First-principles data

Task: estimate the PET-MAD-S 1.6 (machine-learned potential) result for TiN (under biaxial strain of +2% in the (111) plane) (remark: without LO-TO splitting).
Answer: highest zone-center phonon 513 cm-1

Q: What does r²SCAN+D3(BJ) give for La2InGaO6 in R-3?
A: The highest zone-centre vibration of the computed cell is 690.6 cm⁻¹.

Task: estimate the PBEsol result for LaAlSe$_2$ in P2$_1$/m (remark: without LO-TO splitting).
Answer: highest zone-center phonon 335 cm-1

Q: What does LDA give for rock-salt TiC in Fm$\bar{3}$m (uniaxial strain ∥ [001]: +0.75%)?
A: The density of states within about 0.2 eV of the Fermi level is 0.145 states/eV per atom, the energy relative to the unstrained cell is 0.893 meV/atom and the uniaxial stress, positive in tension is 3.914 GPa.

Task: estimate the vdW-DF3-opt2 result for AuPd in Pmmn (on the lattice of AuCu).
Answer: density of states within about 0.2 eV of the Fermi level 0.763 states/eV per atom and mean Fermi velocity 4.034 10⁵ m/s

Q: What does SCAN+rVV10 give for HfAgGa in P$\bar{6}$m2?
A: The volume is 17.3 Å³/atom.

Task: estimate the r2SCAN result for NaIrS2 in R-3m.
Answer: formation energy -0.86 eV/atom

Task: estimate the HSE06 result for Y$_6$SnSiC$_2$ in Fm$\bar{3}$m.
Answer: bulk modulus 89 GPa